{"compound": "anatase-type ZrO2", "space_group": "I41/amd", "system": "(110) surface, 5.6 Å film", "measured": "ZrO2 (monoclinic, P21/c): mean surface energy = 2.9 J/m² (surface enthalpy, hydrated surface, averaged over facets, calorimetry on nanoparticles)", "method": "rigid-ion Morse (force field)", "surface energy σ [J/m²]": 2.6}
{"compound": "PtHfSi(110) surface", "space_group": "F4̄3m, no. 216", "system": "thickness t = 6.5 Å", "method": "PW91", "remark": "doubtful: it includes the strain energy of another functional's geometry", "surface energy σ [J/m²]": 2.2}
{"compound": "InAgSe₂(100) surface", "space_group": "P4/nmm, no. 129", "system": "thickness t = 3.9 Å", "method": "DFT-r2SCAN", "remark": "doubtful: it includes the strain energy of another functional's geometry", "surface energy σ [J/m²]": 0.1}
{"compound": "rock-salt GdS(110) surface", "system": "thickness t = 5.9 Å", "method": "DFT-r2SCAN", "remark": "not the ground state; doubtful: it includes the strain energy of another functional's geometry", "surface energy σ [J/m²]": 1.1}
{"compound": "FeB-type ZrSi(100) surface", "system": "thickness t = 3.5 Å", "method": "DFT-PBEsol", "surface energy σ [J/m²]": 2.5}
{"compound": "CuS(001) surface", "space_group": "Cmcm, no. 63", "system": "thickness t = 13.2 Å", "method": "MACE-MPA-0 (machine-learned potential)", "surface energy σ [J/m²]": 0.6}
{"compound": "ZnCd2Hg3S3Te3", "space_group": "Cm", "system": "(010) surface, 13.0 Å film", "method": "DFT-PBEsol", "surface energy σ [J/m²]": 0.2}
{"compound": "NiCu₃(111) surface", "space_group": "Pm3̄m, no. 221", "system": "thickness t = 6.1 Å", "method": "DFT-PBE", "remark": "doubtful: it includes the strain energy of another functional's geometry", "surface energy σ [J/m²]": 1.8}
{"compound": "PtZrSi(010) surface", "space_group": "Pnma, no. 62", "system": "thickness t = 5.9 Å", "method": "MACE-MPA-0 (machine-learned potential)", "surface energy σ [J/m²]": 2.1}
{"compound": "FeB-type TiSi(001) surface", "system": "thickness t = 7.5 Å", "method": "DFT-PBE", "surface energy σ [J/m²]": 2.4}
{"compound": "NiCoSi₂(110) surface", "space_group": "Pmm2, no. 25", "system": "thickness t = 4.3 Å", "method": "DFT (LDA)", "remark": "doubtful: it includes the strain energy of another functional's geometry", "surface energy σ [J/m²]": 1.7}
{"compound": "CrMoB₂(110) surface", "space_group": "I4₁md, no. 109", "system": "thickness t = 5.4 Å", "method": "SevenNet-0 (machine-learned potential)", "surface energy σ [J/m²]": 2.6}
{"compound": "cassiterite (SnO₂)", "system": "(100) slab, thickness t = 11.9 Å", "method": "PW91", "remark": "doubtful: it includes the strain energy of another functional's geometry", "surface energy σ [J/m²]": 1.1}
{"compound": "chalcopyrite ZnSnAs2", "space_group": "I-42d", "system": "(110) surface, 8.3 Å film", "method": "DFT-PBE", "remark": "doubtful: it includes the strain energy of another functional's geometry", "surface energy σ [J/m²]": 0.5}
{"compound": "CoTiSi(101̄0) surface", "space_group": "P6̄2m, no. 189", "system": "thickness t = 10.4 Å", "method": "DFT-r2SCAN", "remark": "doubtful: it includes the strain energy of another functional's geometry", "surface energy σ [J/m²]": 3.0}
{"compound": "LaSi₂NbO₈(100) surface", "space_group": "I4̄m2, no. 119", "system": "thickness t = 3.4 Å", "method": "DFT-PBEsol", "surface energy σ [J/m²]": 0.8}